With GGA-PBEsol, we obtain for Pt2CdZn [Pmmm] a ρ(300 K) for 8 nm × 8 nm wire of 13.3 micro-ohm cm.

Calculations on SrH [P-3m1] with GGA-PBEsol yield a ρ(300 K) for 8 nm × 8 nm wire of 78.0 micro-ohm cm.

With GGA-PBEsol, we obtain for Li3Ni2Si2 [R-3m] a ρ(300 K) for 8 nm × 8 nm wire of 17.2 micro-ohm cm.

Calculations on LaMgRhIn4 [P4/mmm] with GGA-PBEsol yield a ρ(300 K) for 8 nm × 8 nm wire of 28.5 micro-ohm cm.